Relaxed structures from a DFT study of these cases:
- N on O's site with added F near the interface of amorphous Al2O3 on amorphous InGaZnO4
- N on O's site near the interface of amorphous Al2O3 on amorphous InGaZnO4

They can include metastable forms and reference structures, such as a clean host or a free molecule. Learned potentials proposed many of the starting structures, and made any amorphous part.

A periodic cell (Al52Ga20In20NO157Zn20, charge +5), relaxed in HSE06:
270
Lattice="11 0 0 0 11 0 0 0 25.6374" pbc="T T T"
Ga 8.291 3.742 0.281
O 7.562 9.461 0.283
O 0.249 9.886 0.256
In 2.591 3.96 0.415
Zn 6.876 0.237 0.554
Zn 3.497 0.597 0.612
O 5.663 7.239 0.703
Ga 5.71 5.344 1.021
In 10.895 6.112 0.98
In 3.543 7.458 1.08
In 9.398 9.065 1.075
O 5.862 3.227 1.159
O 8.982 5.28 1.162
O 1.373 7.653 1.226
O 3.852 5.343 1.373
Zn 10.992 2.851 1.544
O 9.085 2.641 1.584
O 3.338 9.886 1.586
O 0.406 0.935 1.736
O 2.994 2.224 1.661
Zn 1.476 9.631 1.786
O 0.962 4.48 2.054
O 5.923 0.295 2.349
Ga 5.89 2.11 2.535
O 9.78 7.492 2.553
O 8.901 10.447 2.647
O 6.439 5.608 2.815
Zn 8.494 5.884 2.973
Ga 10.451 0.263 3.128
O 4.21 7.688 3.113
In 4.394 9.847 3.326
Zn 8.892 2.859 3.445
Ga 2.903 2.089 3.451
O 0.543 9.688 3.537
Ga 1.625 4.856 3.666
O 4.658 2.743 3.818
Zn 5.03 4.709 3.795
O 7.202 2.125 3.875
Ga 10.878 7.938 3.945
In 7.433 10.898 4.139
In 6.03 7.297 4.247
O 3.146 0.446 4.282
O 1.036 6.495 4.303
O 6.101 9.335 4.322
O 9.514 4.41 4.41
O 10.177 1.405 4.538
O 1.691 3.121 4.462
O 3.279 5.196 4.519
Zn 2.939 7.18 4.484
O 7.951 6.836 4.914
Zn 1.7 10.306 5.033
O 3.025 8.934 5.248
Ga 5.871 2.549 5.381
Zn 10.842 3.195 5.407
O 6.215 4.333 5.464
O 6.219 0.807 5.783
O 10.606 8.141 5.754
O 8.52 10.223 5.856
Zn 4.151 0.525 5.998
In 8.248 4.961 5.96
O 4.965 6.829 6.048
In 2.939 4.087 6.295
O 4.165 2.403 6.477
In 8.645 8.148 6.553
In 9.934 0.592 6.678
Zn 0.321 6.222 6.653
O 0.789 10.604 6.689
O 0.946 4.343 6.827
O 9.739 2.705 7.006
In 3.936 8.287 7.028
Zn 5.656 5.465 7.338
O 9.451 6.199 7.259
Ga 0.519 8.89 7.277
O 4.676 10.248 7.251
O 1.682 7.462 7.483
In 6.807 10.71 7.53
O 7.062 8.623 7.746
O 7.39 4.495 7.821
O 4.053 4.47 7.99
O 8.598 0.495 8.308
Ga 4.478 2.672 8.483
O 10.139 8.867 8.469
O 6.14 1.881 8.557
In 8.112 2.636 8.568
In 0.181 3.406 8.665
O 3.451 1.126 8.958
Zn 8.568 5.591 8.985
O 3.53 8.721 9.007
O 0.078 1.31 9.082
O 5.736 6.356 9.129
Ga 4.208 10.439 9.091
Zn 2.138 7.337 9.439
O 9.448 3.954 9.668
In 6.52 8.201 9.7
O 5.987 10.363 9.658
Zn 1.754 0.959 9.808
O 1.621 4.044 9.992
Ga 10 7.979 10.095
Ga 4.725 5.279 10.199
O 8.345 7.073 10.229
In 9.633 0.266 10.254
O 4.505 3.433 10.325
O 0.46 6.929 10.41
Zn 6.221 1.245 10.484
O 8.097 1.735 10.56
O 1.559 9.97 10.625
O 3.293 6.423 10.679
Ga 2.845 3.225 11.177
O 9.665 9.408 11.239
O 3.562 10.194 11.245
N 2.433 9.763 11.463
O 2.202 1.587 11.587
In 1.028 5.361 11.702
O 5.764 8.467 11.658
In 9.199 2.983 11.769
O 5.529 5.776 11.949
Ga 4.402 7.261 11.943
Zn 7.592 6.368 12.067
O 10.246 0.986 12.151
O 5.515 1.066 12.243
O 0.038 3.596 12.382
O 8.245 4.653 12.51
Zn 5.584 10.188 12.457
O 2.78 4.399 12.566
Ga 0.911 1.352 12.87
Ga 9.777 9.071 13.069
O 8.291 7.882 13.203
O 3.396 7.719 13.343
Zn 4.433 4.727 13.43
Ga 2.121 9.111 13.442
O 0.44 8.303 13.5
O 0.222 5.696 13.635
Ga 6.137 1.953 13.692
O 8.004 2.167 13.739
O 1.558 10.851 13.82
O 5.988 3.756 13.984
Al 7.79 4.135 14.124
Al 10.972 4.016 14.184
O 6.414 10.15 14.234
O 0.506 2.242 14.424
Ga 7.126 8.487 14.441
O 9.473 10.025 14.623
Al 0.459 6.99 14.735
In 9.417 1.132 14.949
O 9.363 3.852 15.015
O 7.44 5.696 15.047
O 3.031 9.285 15.134
O 4.139 5.759 15.199
Al 3.653 7.591 15.273
O 5.673 7.649 15.341
O 5.413 1.483 15.373
O 1.984 6.799 15.536
Al 1.934 10.568 15.601
O 3.098 3.423 15.7
Al 5.798 5.775 15.842
O 10.117 7.33 15.833
Al 6.226 10.983 15.806
O 0.772 4.306 15.857
Al 2.485 5.087 15.972
Al 1.367 2.573 16.079
Al 8.545 6.528 16.218
O 7.994 8.367 16.209
Al 9.808 9.106 16.227
O 7.881 0.347 16.328
O 2.258 1.096 16.282
O 0.464 9.813 16.314
Al 4.601 2.794 16.366
O 10.477 1.937 16.653
Al 9.627 3.545 16.81
O 5.698 4.193 16.755
O 5.482 9.805 16.86
Al 6.356 8.233 17.055
O 8.857 5.149 17.279
O 3.936 7.718 17.294
O 7.961 2.852 17.358
O 6.702 6.435 17.39
Al 7.174 4.383 17.714
O 2.707 10.272 17.687
O 2.477 5.285 17.752
Al 7.864 1.192 17.882
O 4.299 2.01 17.9
Al 4.119 9.376 17.881
O 1.535 2.666 18.026
Al 0.99 9.684 18.014
Al 2.639 1.149 18.129
Al 2.689 6.923 18.324
O 10.079 9.167 18.343
O 10.311 3.584 18.532
O 1.332 8.038 18.488
Al 10.863 1.843 18.65
Al 1.165 4.369 18.64
O 6.428 0.56 18.664
O 0.824 0.253 18.816
O 9.288 0.888 18.838
O 6.705 8.519 18.77
O 0.122 5.811 18.852
Al 9.457 5.122 19.207
Al 7.191 6.823 19.24
Al 10.69 7.497 19.21
O 8.938 6.913 19.271
O 7.402 4.843 19.395
Al 5.089 1.581 19.469
Al 9.448 10.324 19.615
O 4.51 9.401 19.65
Al 6.336 10.016 19.827
O 3.329 0.97 19.86
O 3.405 6.792 19.933
O 1.884 4.29 20.324
O 0.452 1.95 20.427
O 5.904 6.459 20.415
O 5.955 2.868 20.453
O 7.972 10.183 20.495
Al 0.938 0.226 20.695
Al 6.107 4.684 20.833
Al 4.792 7.829 20.759
O 2.069 9.814 20.85
O 5.543 0.422 20.894
O 9.728 4.805 20.926
O 0.097 7.541 20.941
Al 3.733 10.566 20.927
O 10.439 10.332 21.026
Al 2.919 5.534 21.07
Al 1.287 3.043 21.447
O 6.141 8.865 21.484
O 4.343 4.635 21.672
Al 1.644 8.211 21.75
Al 6.582 1.724 21.801
Al 0.012 5.853 21.783
O 3.565 8.22 22.041
O 1.763 6.313 22.147
Al 7.569 9.662 22.13
O 8.25 2.388 22.236
O 7.169 4.892 22.325
Al 8.866 4.236 22.377
O 0.935 0.492 22.512
O 2.649 2.49 22.514
O 0.359 3.981 22.582
O 3.828 10.969 22.741
Al 10.578 10.244 22.828
Al 4.118 3.386 22.902
O 6.99 0.151 23.016
O 9.033 9.106 22.977
O 5.589 2.425 23.121
O 9.765 5.982 23.084
Al 2.412 0.866 23.274
O 0.737 8.873 23.266
Al 6.571 5.8 23.719
O 5.021 6.492 23.726
Al 9.251 7.5 23.742
Al 4.113 7.945 23.666
Al 5.322 10.867 23.69
Al 8.67 1.717 23.834
O 9.963 0.525 24.184
O 9.299 3.556 24.215
O 7.57 7.199 24.222
Al 0.091 3.893 24.272
O 5.329 9.177 24.268
O 4.067 3.497 24.678
O 2.792 8.058 24.819
O 2.1 0.505 24.934
Al 5.709 2.656 24.995
Al 1.019 8.415 24.987
O 6.705 4.654 25.118
O 1.005 5.111 25.14
O 5.169 0.835 25.209
O 7.487 1.972 25.162
O 10.254 7.672 25.223
Al 6.515 8.242 25.201
O 0.578 2.551 25.308
Al 0.399 0.717 25.457

A periodic cell (Al52Ga20In20O158Zn20), relaxed in r2SCAN:
270
Lattice="11 0 0 0 11 0 0 0 25.6374" pbc="T T T"
O 0.296 9.97 0.142
O 7.564 9.585 0.166
Ga 8.246 3.845 0.287
Zn 6.942 0.371 0.548
In 2.563 4.019 0.523
Zn 3.596 0.696 0.665
O 5.699 7.3 0.7
In 9.413 9.163 0.972
O 5.85 3.342 1.146
Ga 5.647 5.382 1.091
O 8.96 5.379 1.143
In 3.569 7.619 1.117
O 1.377 7.794 1.14
In 10.966 6.178 1.159
O 3.799 5.502 1.323
Zn 10.912 2.877 1.504
O 3.441 9.885 1.474
O 0.422 0.991 1.637
O 9.008 2.72 1.567
O 3.028 2.278 1.699
Zn 1.558 9.773 1.697
O 5.78 0.5 2.106
O 0.928 4.375 2.095
O 9.695 7.614 2.437
O 8.879 10.497 2.534
Ga 5.896 2.257 2.575
Zn 8.301 6.112 2.816
O 6.315 5.657 2.878
Ga 10.461 0.275 2.996
O 4.25 7.909 3.235
In 4.658 10.061 3.2
O 0.581 9.755 3.417
Ga 2.934 2.09 3.517
Zn 8.942 2.957 3.469
O 1.02 6.558 3.638
Ga 10.891 7.989 3.789
O 7.221 2.16 3.851
O 4.659 2.792 3.878
Ga 1.069 4.696 3.914
O 3.223 0.36 4.123
Zn 4.952 4.828 4.12
O 9.895 1.337 4.344
Zn 2.844 7.057 4.289
O 6.356 9.55 4.299
In 7.867 0.095 4.432
In 6.142 7.467 4.351
O 10.111 4.235 4.515
O 1.614 2.903 4.587
O 2.995 5.118 4.586
O 8.124 6.726 4.788
Zn 1.87 10.256 4.839
Ga 5.796 2.417 5.501
O 6.252 4.227 5.525
O 2.549 8.547 5.528
Zn 10.868 2.63 5.574
O 10.746 8.121 5.581
In 8.536 4.898 5.879
O 5.031 6.636 5.945
O 6.805 1.016 6.099
O 8.793 10.122 6.109
In 2.825 4.007 6.374
O 4.124 2.268 6.456
In 8.898 8.014 6.536
O 1.256 10.525 6.724
Ga 1.002 8.601 6.845
Zn 3.1 0.58 6.987
In 4.027 8.078 6.999
O 10.117 2.1 7.225
O 0.941 4.204 7.174
Zn 5.797 5.168 7.264
O 6.979 8.307 7.302
O 4.472 10.207 7.335
O 9.59 6.141 7.384
In 10.281 0.001 7.478
In 6.905 10.463 7.463
O 7.663 4.229 7.678
O 1.926 7.273 7.733
O 4.072 4.479 8.013
Zn 0.472 5.886 7.995
O 10.42 8.818 8.214
O 2.582 1.759 8.5
In 8.061 2.36 8.511
Ga 4.285 2.657 8.502
O 8.529 0.283 8.606
O 5.941 1.843 8.685
In 0.483 2.81 8.809
Zn 8.693 5.303 9.004
O 4.298 8.16 9.114
O 6.033 5.829 9.161
Ga 4.644 9.985 9.212
In 6.602 7.793 9.308
O 0.123 0.736 9.476
O 6.463 9.85 9.54
O 9.56 3.623 9.611
Zn 2.233 7.632 9.621
Ga 10.06 7.964 9.879
Zn 2.043 0.392 10.001
O 0.361 6.649 10.034
O 1.671 3.915 10.109
O 8.439 6.964 10.095
Ga 4.621 5.244 10.175
O 4.088 0.266 10.287
O 4.462 3.376 10.405
O 1.904 9.402 10.484
In 9.356 0.219 10.592
Zn 5.84 1.649 10.642
O 7.837 1.742 10.723
O 3.144 6.33 10.737
O 9.754 9.263 11.189
Ga 2.842 3.042 11.302
In 1.115 5.295 11.603
O 2.854 9.203 11.61
O 2.108 1.432 11.662
In 9.1 3.073 11.677
O 5.44 5.997 11.894
Zn 7.483 6.4 11.959
Ga 4.151 7.41 11.953
Zn 4.637 10.578 12.092
O 5.366 8.795 12.245
O 10.945 3.577 12.329
O 5.105 1.387 12.412
O 10.014 0.977 12.499
O 8.146 4.718 12.468
O 2.776 4.265 12.655
Ga 0.813 1.283 12.905
Ga 9.639 8.919 13.016
O 8.026 7.939 13.096
Ga 2.056 9.071 13.338
Zn 4.399 4.834 13.391
O 0.367 8.238 13.396
O 3.129 7.431 13.457
O 0.414 5.632 13.576
Ga 6.014 2.003 13.812
O 7.856 2.263 13.804
Ga 6.461 8.703 13.778
O 1.416 10.771 13.832
O 5.906 3.861 14.025
Al 10.995 3.999 14.111
Al 7.734 4.165 14.096
O 6.394 10.452 14.19
O 0.664 2.337 14.386
O 9.459 9.999 14.495
Al 0.517 6.962 14.641
In 9.327 1.108 14.796
O 9.374 3.918 14.912
O 7.404 5.692 15.052
O 2.992 9.284 15.067
O 5.636 7.73 15.241
O 4.084 5.766 15.274
Al 3.57 7.576 15.284
O 5.406 1.573 15.534
O 10.11 7.302 15.616
Al 1.853 10.522 15.582
O 1.901 6.808 15.674
Al 6.247 0.043 15.81
O 3.035 3.43 15.771
Al 5.767 5.817 15.821
O 0.674 4.31 15.943
Al 2.428 5.093 16.015
Al 9.753 9.072 15.992
Al 1.344 2.561 16.073
Al 8.544 6.592 16.107
O 7.921 0.357 16.325
O 2.194 1.05 16.289
O 8.123 8.368 16.35
O 0.377 9.777 16.348
Al 4.56 2.865 16.442
O 10.454 1.95 16.567
Al 9.702 3.63 16.703
O 5.662 4.243 16.804
O 5.472 9.844 16.828
Al 6.457 8.326 16.933
O 8.87 5.231 17.225
O 7.992 2.912 17.274
O 3.884 7.736 17.26
O 6.634 6.502 17.358
Al 7.202 4.435 17.645
O 2.671 10.244 17.71
Al 7.888 1.26 17.836
O 2.467 5.278 17.794
Al 4.118 9.377 17.843
O 4.218 2.048 17.951
O 1.499 2.672 18.031
Al 2.579 1.127 18.139
Al 0.921 9.682 18.061
Al 2.662 6.943 18.297
O 10.29 3.62 18.493
O 1.316 8.034 18.506
O 6.432 0.635 18.625
Al 10.844 1.885 18.632
Al 1.123 4.39 18.634
O 10.152 9.204 18.587
O 6.702 8.596 18.716
O 0.823 0.305 18.818
O 9.279 0.951 18.851
O 0.093 5.844 18.875
Al 9.424 5.152 19.195
Al 7.169 6.895 19.158
O 7.416 4.856 19.345
O 8.909 6.936 19.316
Al 10.659 7.541 19.257
Al 5.063 1.615 19.468
O 4.506 9.431 19.624
Al 9.444 10.404 19.675
Al 6.336 10.068 19.78
O 3.272 0.977 19.892
O 3.403 6.834 19.907
O 1.864 4.33 20.316
O 5.899 6.493 20.341
O 0.431 2.014 20.441
O 5.947 2.905 20.431
O 7.948 10.258 20.503
Al 0.949 0.295 20.711
Al 4.796 7.862 20.724
Al 6.111 4.726 20.78
O 2.025 9.833 20.828
O 5.527 0.455 20.858
O 9.739 4.8 20.917
Al 3.708 10.557 20.923
Al 2.916 5.575 21.033
O 0.074 7.565 20.982
O 10.415 10.476 21.094
Al 1.29 3.094 21.459
O 6.15 8.877 21.459
O 4.343 4.689 21.621
Al 6.563 1.765 21.8
Al 0.023 5.871 21.785
Al 1.631 8.252 21.751
O 3.574 8.301 22.001
O 1.788 6.362 22.135
Al 7.554 9.702 22.128
O 8.239 2.442 22.219
O 7.161 4.964 22.279
Al 8.84 4.298 22.365
O 0.993 0.551 22.537
O 2.681 2.558 22.488
O 0.419 4.078 22.604
O 3.838 0.002 22.719
Al 4.112 3.498 22.914
Al 10.587 10.313 22.863
O 6.946 0.196 22.98
O 9.028 9.156 22.975
O 5.596 2.557 23.091
O 9.746 6.022 23.058
O 0.742 8.922 23.246
Al 2.472 0.952 23.288
O 5.003 6.512 23.626
Al 4.111 7.972 23.63
Al 6.564 5.853 23.696
Al 9.254 7.542 23.74
Al 5.312 10.89 23.7
Al 8.7 1.829 23.832
O 9.965 0.605 24.152
O 9.293 3.642 24.18
O 7.558 7.255 24.196
O 5.324 9.197 24.238
Al 0.086 4.019 24.294
O 4.033 3.582 24.686
O 2.802 8.085 24.762
O 2.181 0.634 24.952
Al 5.695 2.751 24.979
Al 1.032 8.428 24.975
O 5.165 0.935 25.124
O 7.483 2.056 25.123
O 6.685 4.712 25.076
O 0.979 5.218 25.198
O 10.263 7.707 25.194
Al 6.529 8.313 25.197
O 0.555 2.625 25.253
Al 0.454 0.797 25.409

A periodic cell (Al52Ga20In20O158Zn20), relaxed in r2SCAN:
270
Lattice="11 0 0 0 11 0 0 0 25.6374" pbc="T T T"
O 7.556 9.474 0.212
O 0.292 9.893 0.196
Ga 8.27 3.75 0.282
In 2.55 3.929 0.423
O 5.664 7.184 0.646
Zn 6.944 0.257 0.664
Zn 3.527 0.58 0.689
Ga 5.681 5.294 1.044
In 9.403 9.089 1.037
O 8.938 5.312 1.106
In 10.887 6.124 1.05
In 3.544 7.476 1.095
O 1.363 7.674 1.148
O 5.826 3.214 1.152
O 3.816 5.342 1.333
O 9.034 2.668 1.598
Zn 10.941 2.85 1.583
O 3.302 9.857 1.609
O 0.368 0.94 1.695
O 2.997 2.212 1.695
Zn 1.43 9.611 1.822
O 0.961 4.439 2.035
O 5.838 0.325 2.347
O 8.778 10.589 2.442
O 9.706 7.519 2.509
Ga 5.794 2.146 2.583
O 6.422 5.557 2.805
Zn 8.451 5.887 2.966
Ga 10.349 0.288 3.076
O 4.216 7.682 3.106
In 4.279 9.862 3.443
Ga 2.812 2.117 3.504
Zn 8.832 2.904 3.486
O 0.407 9.71 3.502
Ga 1.597 4.891 3.671
O 7.135 2.142 3.907
O 4.578 2.775 3.867
Zn 5.008 4.755 3.897
O 1.063 6.623 3.943
Ga 10.734 7.935 3.993
In 7.339 10.923 4.1
O 2.994 0.468 4.325
In 6.008 7.304 4.308
O 6.048 9.346 4.342
O 10.119 1.536 4.4
O 9.487 4.513 4.354
Zn 2.868 7.232 4.44
O 1.625 3.186 4.505
O 3.242 5.27 4.559
O 7.974 6.916 4.892
Zn 1.551 10.184 5.067
O 3.038 8.969 5.216
Zn 10.845 3.417 5.442
Ga 5.783 2.562 5.457
O 6.188 4.35 5.481
O 8.7 10.187 5.503
O 6.024 0.768 5.782
O 10.669 8.095 5.792
In 8.281 5.095 5.978
Zn 3.879 0.609 6.1
O 4.99 6.858 6.142
In 9.85 0.675 6.418
In 2.879 4.285 6.434
O 4.053 2.496 6.553
In 8.695 8.317 6.578
O 0.727 10.788 6.662
O 0.866 4.626 6.885
O 9.829 2.753 6.982
Zn 0.297 6.549 6.954
In 3.87 8.304 7.101
Zn 5.699 5.496 7.388
O 9.353 6.385 7.421
O 4.316 10.361 7.432
O 1.752 7.759 7.669
In 6.477 10.849 7.673
O 7.402 4.478 7.763
O 7.047 8.813 7.752
Ga 0.816 9.401 7.879
O 8.471 0.538 8.034
O 4.094 4.585 8.101
O 6.117 1.935 8.508
In 8.134 2.641 8.492
Ga 4.427 2.729 8.527
O 10.114 9.14 8.647
In 0.178 3.438 8.708
Zn 8.376 5.653 9.05
O 4.211 8.435 9.194
O 3.445 1.303 9.264
O 10.911 1.386 9.325
O 6.017 6.207 9.273
O 1.931 9.934 9.255
Ga 3.918 10.382 9.362
O 9.36 3.986 9.642
Zn 2.246 7.83 9.737
In 6.343 8.27 9.682
O 5.896 10.477 9.806
In 9.456 0.022 9.9
Zn 1.609 0.752 9.886
O 1.778 3.936 9.904
Ga 4.726 5.305 10.238
Ga 10.008 7.993 10.17
O 8.316 7.201 10.278
O 4.655 3.447 10.363
O 0.51 7.004 10.427
Zn 6.142 1.413 10.489
O 8.113 1.578 10.512
O 3.222 6.384 10.716
Ga 2.956 2.978 11.089
O 9.813 9.482 11.319
O 3.563 10.284 11.33
O 2.025 1.507 11.604
In 1.315 5.362 11.561
O 2.926 9.004 11.623
In 9.199 2.92 11.659
O 5.475 5.918 11.985
Zn 7.549 6.307 11.963
Ga 4.242 7.396 11.983
O 5.757 8.542 12.039
O 10.953 3.804 12.14
O 5.329 1.373 12.224
Zn 5.275 10.466 12.326
O 8.14 4.571 12.409
O 2.89 4.197 12.461
O 10.117 1.187 12.779
Ga 0.952 1.304 13.032
Ga 9.764 8.98 13.098
O 8.264 7.806 13.183
Zn 4.361 4.86 13.396
Ga 2.175 9.05 13.376
O 3.252 7.367 13.505
O 0.472 8.232 13.487
Ga 5.969 2.132 13.722
O 0.746 5.576 13.717
O 7.811 2.26 13.837
Ga 6.661 8.455 13.79
Al 0.042 4.005 13.896
O 1.534 10.76 13.872
O 5.906 3.936 14.087
Al 7.815 4.12 14.077
O 6.314 10.238 14.066
O 1.002 2.6 14.326
O 9.498 9.96 14.604
Al 0.618 6.946 14.727
In 9.316 1.085 14.786
O 9.518 3.908 14.836
O 7.503 5.628 15.041
O 3.102 9.244 15.081
O 5.715 7.625 15.214
O 4.128 5.712 15.327
Al 3.661 7.522 15.326
O 5.332 1.486 15.374
Al 1.952 10.469 15.629
O 10.191 7.237 15.694
Al 6.204 10.967 15.67
O 3.076 3.421 15.832
Al 5.84 5.654 15.777
O 1.988 6.81 15.793
Al 1.403 2.547 16.089
Al 2.49 5.076 16.102
Al 8.608 6.525 16.131
Al 9.822 9.002 16.085
O 7.843 0.316 16.23
O 2.254 1.023 16.286
O 8.159 8.296 16.346
O 10.54 1.894 16.429
Al 4.592 2.774 16.421
O 0.715 4.283 16.37
O 0.479 9.691 16.352
Al 9.858 3.6 16.666
O 5.739 4.113 16.794
O 5.524 9.785 16.776
Al 6.484 8.235 16.917
O 8.075 2.807 17.215
O 8.921 5.135 17.216
O 6.68 6.407 17.333
O 3.992 7.699 17.291
Al 7.281 4.306 17.626
O 2.733 10.187 17.686
Al 7.907 1.161 17.774
Al 4.2 9.345 17.848
O 4.294 1.934 17.925
O 2.611 5.235 17.874
Al 2.634 1.061 18.142
O 1.54 2.549 18.09
Al 0.99 9.597 18.061
Al 2.752 6.908 18.32
O 10.294 3.497 18.515
Al 1.136 4.333 18.479
O 10.171 9.098 18.506
O 6.487 0.544 18.644
O 1.379 7.968 18.552
Al 10.891 1.799 18.681
O 6.722 8.51 18.701
O 0.859 0.195 18.841
O 9.326 0.818 18.757
O 0.105 5.765 18.828
Al 7.192 6.796 19.13
Al 9.458 5.053 19.184
Al 10.691 7.443 19.237
O 7.444 4.749 19.328
O 8.931 6.847 19.305
Al 5.114 1.519 19.466
O 4.549 9.366 19.634
Al 9.479 10.295 19.636
Al 6.38 9.979 19.781
O 3.337 0.895 19.889
O 3.449 6.783 19.947
O 1.84 4.269 20.279
O 5.939 6.404 20.338
O 5.978 2.81 20.444
O 0.427 1.895 20.472
O 7.992 10.172 20.5
Al 0.966 0.185 20.723
Al 4.835 7.777 20.743
Al 6.141 4.635 20.761
O 2.07 9.755 20.844
O 5.572 0.36 20.877
O 9.752 4.728 20.917
Al 3.753 10.48 20.944
Al 2.927 5.475 21.003
O 0.103 7.475 20.969
O 10.44 10.344 21.073
Al 1.296 3.03 21.418
O 6.193 8.786 21.463
O 4.358 4.579 21.599
Al 1.665 8.161 21.747
Al 6.587 1.667 21.802
Al 0.048 5.784 21.779
O 3.609 8.251 22.017
O 1.82 6.274 22.131
Al 7.583 9.624 22.128
O 8.255 2.341 22.226
O 7.174 4.856 22.282
Al 8.86 4.196 22.358
O 0.995 0.433 22.545
O 2.672 2.466 22.468
O 0.415 3.974 22.592
O 3.864 10.946 22.753
Al 4.13 3.375 22.879
Al 10.603 10.217 22.859
O 6.985 0.108 23.012
O 9.047 9.073 22.982
O 5.598 2.405 23.11
O 9.775 5.938 23.069
Al 2.462 0.868 23.29
O 0.757 8.825 23.256
O 5.007 6.425 23.607
Al 4.13 7.899 23.64
Al 6.565 5.755 23.687
Al 9.259 7.457 23.736
Al 5.339 10.825 23.739
Al 8.685 1.708 23.844
O 9.982 0.521 24.174
O 9.295 3.541 24.183
O 7.565 7.156 24.19
O 5.343 9.12 24.247
Al 0.08 3.928 24.28
O 4.044 3.468 24.655
O 2.819 8.034 24.784
O 2.153 0.569 24.959
Al 5.7 2.635 24.997
Al 1.039 8.376 24.99
O 6.675 4.6 25.073
O 0.979 5.16 25.131
O 5.179 0.812 25.226
O 7.49 1.952 25.158
O 10.248 7.66 25.204
Al 6.538 8.216 25.197
O 0.569 2.579 25.309
Al 0.434 0.731 25.465
